Calculated properties

When the fcc Ir(111)/O (6.9 atoms/nm²)/fcc Ir(111) interface (listed from the bottom up, close-packed rows parallel, the two leads aligned) is calculated with r2SCAN (remark: an idealized interface), the average Bader charge of O atoms in the interlayer is -0.84 e and the closest O-Ir approach is 1.94 Å.